Calculated properties

triclinic K2I4O11 [P1] was studied in HSE06, where its atomic volume equals 19.4 Å³ per atom.
Within HSE06, tetragonal GaIn4P5 [I-4] is found to have a formation enthalpy of -0.37 eV per atom.
Within HSE06, orthorhombic CuAsTeSe [Pnma] is found to have a theoretical smallest valence-to-conduction band separation at the same k-point of 0.98 eV.
Within PBEsol, the monoclinic Sc4SbI5 (2 0 -1) surface [C2/m] is found to have an electron work function of 3.40 eV.
Within HSE06, orthorhombic TiPbTeO6 [Pna2_1] is found to have a theoretical band gap of 2.97 eV.
Within r2SCAN, cubic AgCsGe2Cl6 [Pa-3] is found to have a crystallographic density Dx of 3.25 g cm⁻³, a decomposition energy ΔEd (compound minus competing phases) of 23 meV atom⁻¹ and a crystal binding energy relative to isolated atoms of 3.07 eV per atom.
the cubic BeCu (2 1 1) surface [Pm-3m] was studied in PBEsol, where its electron work function equals 4.54 eV.
Within r2SCANh, sillenite-type Bi12SiO20 is found to have a theoretical band gap of 3.63 eV. As measured, Bi12SiO20 (I23) has a band gap of 3.25 eV (300 K, photocurrent excitation).
Within r2SCAN, orthorhombic CoO2 [Pnma] is found to have a magnetization M of 0.00 Bohr magnetons per atom.
Within r2SCAN, triclinic Sr3BaCs4As4O12 [P1] is found to have an atomic volume of 22.0 Å³ per atom.
monoclinic V2MnO6 was studied in PBEsol+U (remark: without LO-TO splitting), where its highest-frequency Γ mode without LO–TO splitting equals 858 cm⁻¹.
cubic AgMg2Li [Fm-3m] was studied in r2SCAN, where its magnetization M equals 0.00 Bohr magnetons per atom.
cubic NbTaCu6Te8 [F-43m] was studied in r2SCAN, where its G-modulus equals 23 GPa and its modulus of elasticity equals 57 GPa.
tetragonal Ga4SiTe4 [I-4] was studied in HSEsol, of the electrons alone, at long wavelengths, where its birefringence Δn equals 0.021 and its n equals 3.144.
tetragonal NiCuCa2N2 [P4_2/mnm] was studied in r2SCAN, where its compression modulus equals 108 GPa.
Within r2SCAN, wurtzite BN is found to have a crystallographic density Dx of 3.49 g cm⁻³, a decomposition energy ΔEd (compound minus competing phases) of 78 meV atom⁻¹ and a crystal binding energy relative to isolated atoms of 6.79 eV per atom. Measurements on BN (P63mc) find a density of 3.48 g/cm³ (wurtzite, 300 K). Measurements on BN (zincblende, F-43m) find a cohesive energy of 6.8 eV per atom.